Calculated properties

formula	space group	functional	mean distance between the iridium site and the 12 closest atoms [Å]
AlCu2Ir	P2/m, No. 10	r2SCAN	2.643
IrAg2Cu3	P2/m	r2SCAN	2.711